First-principles data

RPBE//r2SCAN+rVV10 run on fluorinated anatase TiO2(101), with 5.2 terminal F and 5.2 bridging F per nm², etch step *TiF2 + *O + HF(g) + H2O(g) → *TiF2-F + *O-H + H2O(g) (HF splitting its H-F bond over TiF2 and O, with H2O as the proton's relay), 1.16 nm² slab cell (remark: not checked against measurements; the product is barely a minimum) finished: ΔE from separated reactants to adsorbed products, prior to desorption = 1.03 eV, energy of the desorbed gaseous product relative to its adsorbed state = 0.26 eV
PBEsol ΔSCF on r2SCAN+rVV10 geometries run on bare GaAs(110), surface As atom (bonded to H and 3 Ga; 0.4 Å below the adsorbate-free surface's top heavy atom) beside reacted HBr (split into Br (on Ga) and H (on As)), coverage 0.74 per nm² (remark: its lab check passed, but had no case like this; its calibration, in a metal, may not carry over; other products may be lower) finished: As 3d5/2 BE (vs. E_vac of the adsorbate-free surface, one-point calibration to experiment) = 46.47 eV
HSE06 hybrid DFT run on missing oxygen atom in amorphous In-Ga-Zn oxide with In, Ga and Zn in the atomic ratio 3:1:2, over 25 sampled electron-trap-capable sites, EC − EF = 0 eV (remark: a learned potential made the glass; not checked against measurements) finished: fraction of sites where charge state +2 has the lowest formation energy = 92 %, fraction of sites where charge state 0 has the lowest formation energy = 8 %
RPBE run on Ag/Mo(110) (single adatom) (remark: the same calculation in r2SCAN+rVV10 missed its lab check on barriers) finished: surface migration energy by the hopping mechanism, easiest direction = 0.136 eV
ωB97M-V//r2SCAN+rVV10 run on amorphous Si3N4 with 4.3 NH2 and 4.3 NH per nm², reaction [C7H5O2]* + HfCl4 → Cl* + [C7H5O2]HfCl3 at a full inhibitor layer of benzoic acid (bound by PhCOOH + NH2* → C7H5O2* + NH3; 4.3 per nm²), 1.16 nm² cell (remark: not checked against measurements; its edge-sharing tetrahedra may be unusually reactive; one patch of a glass that a learned potential made; the slab has a lower form) finished: E(adsorbed products) − E(separated reactants) = 0.44 eV, ΔE_rxn (separated reactants → separated products) = 0.44 eV
PBEsol ΔSCF on r2SCAN+rVV10 geometries run on adsorbate-free Ir (111) facet, C atom (in C4H13NSi2; bonded to 3 H and Si; one of 4 alike) of reacted SiMe3(NHSiMe3) (split into C4H13NSi2 (on Ir) and 2 × CH3 (on Ir)), surface coverage 0.98 nm⁻² (remark: its lab check passed, but had no case like this; other products may be lower; a charge-transfer final state, so the main line may lie higher) finished: binding energy Eb of the carbon 1s level with respect to the Fermi energy after calibration to one experimental line = 284.08 eV
r2SCAN on r2SCAN+rVV10 geometries run on pristine (10-10)-oriented slab of wurtzite-phase ZnO, N atom (in C3H8N; bonded to 2 C, and to 2 Zn of the surface) of the adsorbed product of the step Hf(NEtMe)4 → Hf(NEtMe)3* + NEtMe*, surface coverage 0.75 nm⁻² (remark: the product may have lower forms) finished: Bader charge on N in the ground state = -1.19 e, QTAIM charge of N in the presence of the core hole, including the hole's charge = -1.17 e, adsorbate Bader electron gain in the core-hole state (overstates charge transfer) = 0.34
PBEsol + Landauer transport run on fcc Cu(111)/H/fcc Cu(111) junction with 12 H atoms per nm², stack order bottom → top, close-packed atomic rows parallel, both electrodes aligned (remark: the same calculation in r2SCAN missed its lab check on sharp joins of pure metals; an idealized interface) finished: resistance-area product = 0.244 fΩ m², R̄ = 21.4 %, specific Landauer conductance (per unit area) = 0.8763 ×10¹⁵ S/m²
r2SCAN meta-GGA run on a-In-Zn-O (cation ratio In:Zn = 1:3), Zn atom (bonded to 4 O; 2.43 Å from the defect) at an O vacancy holding two H (charge +2; as one H on metal and a hydroxyl; the missing O was bonded to 1 In and 3 Zn; nearest metals Zn at 2.0 Å, Zn at 2.3 Å, Zn at 2.4 Å, In at 2.4 Å and Zn at 3.2 Å) (remark: not checked against measurements; a learned potential made the glass; without the cell's charged background, about 0.2 eV higher per unit of positive charge; with the core hole its sign may differ) finished: Zn 1s XPS binding energy shift (initial-state approximation) referenced to the mean of all Zn sites in the defect-free film = 0.07 eV, initial-state zinc 1s core-electron binding energy minus that of the same atom without the defect = 0.24 eV
PBEsol ΔSCF on r2SCAN geometries run on TiN(001)/a-HfO2/TiN(001) stack with 5.2 extra O atoms per nm², O atom (bonded to 2 Hf at 2.05 to 2.07 Å and 1 Ti at 2.13 Å; 2.4 Å from the defect's centre; 2.1 Å into the amorphous HfO2 from the electrode's outer plane) at interstitial O (1.5 Å into the amorphous HfO2 from the electrode's outer plane) in a stack (remark: atoms' shifts narrowly missed their lab check; one small model of the interface; the stack has a lower, rebuilt form; includes a wider rearrangement of the stack; atoms move off their sites; the oxide's binding energies are probably too high) finished: binding energy of the oxygen 1s core level from the Fermi energy, calibrated using one experimental line = 529.65 eV
scalar-relativistic Hartree-Fock run on isolated Mo⁰–Ba⁰ atom pair, ΔE = E_pair − ΣE_atom, lowest electronic state identified (remark: not checked against measurements) finished: pair interaction energy at an interatomic distance of 0.8 Å = 665.8 eV, pair interaction energy at an interatomic distance of 0.9 Å = 427.6 eV, pair interaction energy at an interatomic distance of 1 Å = 282.6 eV, pair interaction energy at an interatomic distance of 1.1 Å = 187.7 eV, pair interaction energy at an interatomic distance of 1.2 Å = 126.6 eV, pair interaction energy at an interatomic distance of 1.3 Å = 85.49 eV
rev-vdW-DF2 run on interstitial of Mo within the atomic layer of unsupported monolayer 2H-MoSSe (Janus) (remark: the same atoms are lower as another defect; such values missed their lab check) finished: (0/-) acceptor level above the valence band = 1.62 eV, (0/-) acceptor level below the conduction band = -0.01 eV, (0/-1) transition level referenced to vacuum = -4.24 eV, (-/2-) double acceptor level above the valence band = 2.10 eV, (-/2-) double acceptor level below the conduction band = -0.48 eV, (-1/-2) transition level referenced to vacuum = -3.76 eV
HSE06//r2SCAN+rVV10 run on initially bare diamond(100), with symmetric dimers (2×1), after adsorbing 15.8 O per nm², reaction O(g) → O(surface), 1.01 nm² cell (remark: r2SCAN+rVV10 missed its lab check on metals; a rebuilt layer, which a real surface needn't reach; r2SCAN+rVV10's magnetism here may be an artefact) finished: average ΔE of reaction over the coverage range from zero to the present coverage = -5.57 eV
ωB97X-D3(BJ) run on MoF5 + SiH4 → Mo(SiH3)F4 + HF (silylation, gas phase) finished: length of the newly formed Mo–Si bond in the first product = 2.51 Å, MBO of the newly formed Mo–Si bond in product 1 = 1.00, Mo Hirshfeld charge (first product) = 0.84 e, H-F bond length in the second product (bond formed by the reaction) = 0.93 Å, MBO(H–F) for the new bond in the second product = 0.97
transition-state theory on r2SCAN+rVV10 run on Ru/Rh(100) (single adatom) (remark: this method missed its lab check on barriers; the program warned about an electronic state; functionals disagree on its spin) finished: hop frequency per pathway in the easiest direction at 25 °C = 2.3e-05 s⁻¹, hop frequency per pathway in the easiest direction at 100 °C = 0.062 s⁻¹, hop frequency per pathway in the easiest direction at 250 °C = 500 s⁻¹, hop frequency per pathway in the easiest direction at 400 °C = 74000 s⁻¹
CCSD(T)//PBE0-D3(BJ) run on gas-phase reaction SeHCl → SeCl + H finished: bond dissociation energy at 298 K (as an enthalpy) = 300.2 kJ/mol
HSE06 on r2SCAN geometries run on amorphous InGaZnO4 quenched at 270 K/ps, O atom (bonded to 2 Ga and 2 Zn; 2.84 Å from the defect) at an O vacancy holding two H (charge 0; as two H on metals; the missing O was bonded to 3 Zn; nearest metals Zn at 1.6 Å, Zn at 2.1 Å, Zn at 2.3 Å, Zn at 3.1 Å and In at 3.7 Å) (remark: such values missed their lab check; a learned potential made the glass) finished: ¹⁷O quadrupolar coupling constant C_Q = -2.91 MHz
harmonic transition-state theory on optB88-vdW//rev-vdW-DF2 run on the reaction MoOBr4* → MoOBr3* + Br* on Mo/Si-terminated tetragonal MoSi2(110) (remark: the same calculation in rev-vdW-DF2 missed its lab check on barriers; the barrier may be too low, as DFT didn't follow the whole path) finished: base-10 logarithm of the forward reaction rate constant in s⁻¹ at 200 °C = 8.8, base-10 logarithm of the forward reaction rate constant in s⁻¹ at 300 °C = 9.5, base-10 logarithm of the forward reaction rate constant in s⁻¹ at 400 °C = 9.9, 300 °C reverse rate constant per site at unit coverages, log10(k/s⁻¹) = 3.2, log10 of the reactive sticking coefficient at 300 °C = 0.0
r2SCAN meta-GGA run on amorphous In-Ga-Zn oxide (In:Ga:Zn = 1:2:1), Zn atom (neighbours O at 1.98, 1.99, 2.16, 2.22 and 2.34 Å; nearest metal Ga at 3.22 Å; 2.44 Å from the defect) at interstitial H (charge +1; as a hydroxyl; nearest metals Ga at 2.4 Å, Ga at 2.4 Å, Zn at 2.4 Å, Ga at 2.7 Å and Zn at 2.9 Å) (remark: not checked against measurements; a learned potential made the glass; without the cell's charged background, about 0.2 eV higher per unit of positive charge; with the core hole its sign may differ) finished: Zn 1s XPS binding energy shift (initial-state approximation) referenced to the mean of all Zn sites in the defect-free film = 0.29 eV, initial-state zinc 1s core-electron binding energy minus that of the same atom without the defect = 0.42 eV
r2SCAN ΔSCF run on amorphous mixed oxide of indium, gallium and zinc in the atomic proportions 2:1:2, O atom (of a hydroxyl; neighbours In at 2.10 Å (which has 6 O), Zn at 2.15 Å (5 O), In at 2.38 Å (5 O); H at 1.003 Å; 1.0 Å from the defect) at an O vacancy holding two H (charge +2; as one H on metal and a hydroxyl; the missing O was bonded to 2 In and 2 Zn; nearest metals In at 2.2 Å, In at 2.6 Å, Zn at 2.7 Å, Zn at 3.0 Å and In at 3.8 Å) (remark: a learned potential made the glass; the structure isn't a minimum in HSE06; without the cell's charged background, about 0.2 eV higher per unit of positive charge) finished: O 1s binding energy relative to the average for oxygen in the defect-free film = 1.04 eV
r2SCAN+rVV10//rev-vdW-DF2 run on reaction SiH2Cl2(a) → SiHCl2(a) + H(a) on RhSi(011) in the MnP structure with Si termination (axes b < a < c) (remark: not checked against measurements) finished: ΔE_rxn (species adsorbed separately) = -1.41 eV
harmonic transition-state theory on RPBE//rev-vdW-DF2 run on reaction Al(N(CH3)2)3I* → Al(N(CH3)2)2I* + N(CH3)2* on Al-terminated γ-TiAl(110) finished: base-10 logarithm of the forward reaction rate constant in s⁻¹ at 200 °C = 7.5, base-10 logarithm of the forward reaction rate constant in s⁻¹ at 300 °C = 8.5, base-10 logarithm of the forward reaction rate constant in s⁻¹ at 400 °C = 9.2, 300 °C reverse rate constant per site at unit coverages, log10(k/s⁻¹) = 1.3
ωB97M-V//ωB97X-D3(BJ) run on gas-phase dissociative electron attachment e⁻ + ZnEt(nBu) → ZnEt + nBu⁻ (remark: not checked against measurements) finished: thermochemical threshold at 0 K = 2.91 eV
HSE06 hybrid DFT run on α-MgPd3, relaxed using the r2SCAN functional finished: ρ₀λ product along a (constant mean free path approximation) = 12.0 ×10⁻¹⁶ Ω m², c-axis ρ₀λ figure of merit in the constant-mean-free-path approximation = 20.9 ×10⁻¹⁶ Ω m², ρλ product (constant mean free path, from the direction-averaged conductivity) = 14.0 ×10⁻¹⁶ Ω m²